First-principles data

Compound & System & Functional & Remark & Result \\
\hline
gaseous Co(CO)3(NO) & 10 Pa in 100 Pa of N2 & unimolecular rate theory on PBE0-D3(BJ) & the same calculation in ωB97M-V missed its lab check on main-group rates & log k upper limit (base 10, k in s⁻¹) for total one-step unimolecular decomposition at 100 °C -2.0; log k upper limit (base 10, k in s⁻¹) for total one-step unimolecular decomposition at 200 °C 1.3; log k upper limit (base 10, k in s⁻¹) for total one-step unimolecular decomposition at 300 °C 3.2; log k upper limit (base 10, k in s⁻¹) for total one-step unimolecular decomposition at 400 °C 4.4; temperature at which the maximum estimate of the total one-step unimolecular dissociation rate reaches 0.01 s⁻¹ 100 °C \\
gaseous iPr-dad & 10 Pa in 100 Pa of N2, iPr-dad: 1,4-diisopropyl-1,4-diazabutadiene & unimolecular rate theory on ωB97M(2)//PBE0-D3(BJ) & the same calculation in ωB97M-V missed its lab check on main-group rates; faster routes may be missing & log k upper limit (base 10, k in s⁻¹) for total one-step unimolecular decomposition at 100 °C -23.0; log k upper limit (base 10, k in s⁻¹) for total one-step unimolecular decomposition at 200 °C -14.0; log k upper limit (base 10, k in s⁻¹) for total one-step unimolecular decomposition at 300 °C -8.0; log k upper limit (base 10, k in s⁻¹) for total one-step unimolecular decomposition at 400 °C -3.8; temperature at which the maximum estimate of the total one-step unimolecular dissociation rate reaches 0.01 s⁻¹ 455 °C \\
gaseous CH3NHCHCH2 & 10 Pa in 100 Pa of N2 & unimolecular rate theory on PBE0-D3(BJ) & the same calculation in ωB97M-V missed its lab check on main-group rates; faster routes may be missing & log k upper limit (base 10, k in s⁻¹) for total one-step unimolecular decomposition at 100 °C -22.9; log k upper limit (base 10, k in s⁻¹) for total one-step unimolecular decomposition at 200 °C -14.2; log k upper limit (base 10, k in s⁻¹) for total one-step unimolecular decomposition at 300 °C -8.6; log k upper limit (base 10, k in s⁻¹) for total one-step unimolecular decomposition at 400 °C -4.7; temperature at which the maximum estimate of the total one-step unimolecular dissociation rate reaches 0.01 s⁻¹ 500 °C \\
gaseous CH3CH(CH3)CHC(CH3)CH3 & 10 Pa in 100 Pa of N2 & unimolecular rate theory on r2SCAN-D4//PBE0-D3(BJ) & the same calculation in ωB97M-V missed its lab check on main-group rates; faster routes may be missing & log k upper limit (base 10, k in s⁻¹) for total one-step unimolecular decomposition at 100 °C -16.6; log k upper limit (base 10, k in s⁻¹) for total one-step unimolecular decomposition at 200 °C -9.0; log k upper limit (base 10, k in s⁻¹) for total one-step unimolecular decomposition at 300 °C -4.0; log k upper limit (base 10, k in s⁻¹) for total one-step unimolecular decomposition at 400 °C -0.5; temperature at which the maximum estimate of the total one-step unimolecular dissociation rate reaches 0.01 s⁻¹ 355 °C \\
gaseous CH3CH(CH3)CH3 & 10 Pa in 100 Pa of N2 & unimolecular rate theory on r2SCAN-D4//PBE0-D3(BJ) & the same calculation in ωB97M-V missed its lab check on main-group rates; faster routes may be missing & log k upper limit (base 10, k in s⁻¹) for total one-step unimolecular decomposition at 100 °C -25.9; log k upper limit (base 10, k in s⁻¹) for total one-step unimolecular decomposition at 200 °C -16.2; log k upper limit (base 10, k in s⁻¹) for total one-step unimolecular decomposition at 300 °C -9.9; log k upper limit (base 10, k in s⁻¹) for total one-step unimolecular decomposition at 400 °C -5.5; temperature at which the maximum estimate of the total one-step unimolecular dissociation rate reaches 0.01 s⁻¹ 510 °C \\
gaseous SiF2 & 10 Pa in 100 Pa of N2 & unimolecular rate theory on ωB97M(2)//PBE0-D3(BJ) & the same calculation in ωB97M-V missed its lab check on main-group rates & log k upper limit (base 10, k in s⁻¹) for total one-step unimolecular decomposition at 100 °C -79.3; log k upper limit (base 10, k in s⁻¹) for total one-step unimolecular decomposition at 200 °C -60.5; log k upper limit (base 10, k in s⁻¹) for total one-step unimolecular decomposition at 300 °C -48.2; log k upper limit (base 10, k in s⁻¹) for total one-step unimolecular decomposition at 400 °C -39.6 \\
gaseous CH2NCCH & 10 Pa in 100 Pa of N2 & unimolecular rate theory on PBE0-D3(BJ) & the same calculation in ωB97M-V missed its lab check on main-group rates; faster routes may be missing & log k upper limit (base 10, k in s⁻¹) for total one-step unimolecular decomposition at 100 °C -39.4; log k upper limit (base 10, k in s⁻¹) for total one-step unimolecular decomposition at 200 °C -27.5; log k upper limit (base 10, k in s⁻¹) for total one-step unimolecular decomposition at 300 °C -19.8; log k upper limit (base 10, k in s⁻¹) for total one-step unimolecular decomposition at 400 °C -14.4 \\
gaseous cyclo[C(C(CH2)(CH3))CHCHC(CH3)CHCH] & 10 Pa in 100 Pa of N2 & unimolecular rate theory on PBE0-D3(BJ) & the same calculation in ωB97M-V missed its lab check on main-group rates; faster routes may be missing & log k upper limit (base 10, k in s⁻¹) for total one-step unimolecular decomposition at 100 °C -32.8; log k upper limit (base 10, k in s⁻¹) for total one-step unimolecular decomposition at 200 °C -22.4; log k upper limit (base 10, k in s⁻¹) for total one-step unimolecular decomposition at 300 °C -15.5; log k upper limit (base 10, k in s⁻¹) for total one-step unimolecular decomposition at 400 °C -10.7; temperature at which the maximum estimate of the total one-step unimolecular dissociation rate reaches 0.01 s⁻¹ 705 °C \\